Computed values

formula & symmetry & case & functional & average distance from each atom to its closest neighbor [Å] & film thickness measured between the outermost atomic centers [Å] & minimum distance between any two atoms [Å] \\
\hline
Al₂GaScO₆ & P3̄m1 & (101̄0) slab, 8.2 Å film & DFT-r2SCAN & 1.857 & 7.699 & 1.722 \\